Compound & Space group & System & Method & Remark & Result \\
\hline
Pb$_{3}$O$_{2}$Br$_{2}$ & C2/m, No. 12 & - & GGA-PBEsol & - & calculated band gap 1.38 eV \\
W$_{2}$Mo$_{2}$Ni & P1, No. 1 & (001) biaxial strain, ε = -0.75% & r²SCAN & - & d$_{max}$ from W to its first coordination shell 3.180 Å; strain perpendicular to the (001) plane 1.026 % \\
C$_{4}$H$_{6}$I$_{2}$N$_{2}$Zn & Cmcm, No. 63 & - & r2SCAN+D3(BJ) & doubtful & m$_{h}$* (harmonic average over directions) 1.314 mₑ \\
NiCuCl6 & R-3 & - & PBEsol+DMFT & - & calculated band gap 0.00 eV \\
InAl$_{5}$As$_{4}$P$_{2}$ & P3m1, No. 156 & external pressure of 6 GPa & DD-r2SCANH & - & photon energy at which the absorption coefficient reaches 10 μm⁻¹ 3.826 eV; reflectance (589 nm) 24.51 %; refractive index n (λ = 589 nm) 2.961; extinction coefficient κ (λ = 589 nm) 0.000; refractive index n (λ = 193 nm) 2.245; extinction coefficient κ (λ = 193 nm) 3.124 \\
Au$_{5}$NiSb & P4/mmm, No. 123 & - & GGA-PBEsol & - & volume per atom 18.2 Å3/atom \\
C3H20N4Se10 & Fmm2 & on the lattice of C3H20N4S10 & HSE06+D3 & - & calculated min. direct gap 1.904 eV \\
Sr2TaPt4Si3 & P-4m2 & - & r²SCAN & - & elastic constant C$_{33}$ 184.2 GPa; elastic constant C$_{44}$ 61.29 GPa; Voigt-Reuss-Hill Poisson ratio ν$_{VRH}$ 0.349; longitudinal sound velocity v$_{l}$ (polycrystalline) 4.292 km s⁻¹; polycrystalline transverse sound velocity 2.064 km s⁻¹; Debye temperature derived from elastic moduli 258.9 K \\
V$_{2}$Mn$_{3}$CoGe$_{2}$ & R3m, No. 160 & - & r²SCAN & - & volume per atom 11.5 Å3/atom \\
Ni$_{5}$PdSi$_{3}$ & Amm2, No. 38 & - & r2SCAN+rVV10 & - & density of states within about 0.2 eV of the Fermi energy 0.280 states/eV per atom \\
TiCo$_{4}$Pt & F$\bar{4}$3m, No. 216 & - & GGA-PBEsol & - & formation enthalpy -0.29 eV per atom \\
Ga$_{2}$Bi$_{2}$S$_{5}$ & P$\bar{3}$m1, No. 164 & - & rev-vdW-DF2 & - & density of states within about 0.2 eV of the Fermi energy 0.181 states/eV per atom \\
AuGeSb & F$\bar{4}$3m, No. 216 & - & OFR2 & - & volume per atom 22.9 Å3/atom \\
Mg$_{4}$MnSe$_{4}$Te & I$\bar{4}$, No. 82 & - & PBEsol+U & - & magnetization M 0.50 μB/atom \\
MgNa$_{2}$SnS$_{4}$ & I$\bar{4}$, No. 82 & - & r²SCAN & - & m$_{h}$* (harmonic average over directions) 0.816 mₑ; Hill-averaged shear modulus G$_{H}$ 9.21 GPa; aggregate Young's modulus Y (VRH) 24.90 GPa; elastic constant C$_{11}$ 61.62 GPa; elastic constant C$_{12}$ 25.69 GPa \\
Fe$_{2}$NiB$_{3}$ & R32, No. 155 & at the lattice parameters of Fe$_{2}$RuB$_{3}$ & LDA & - & calculated band gap 0.00 eV \\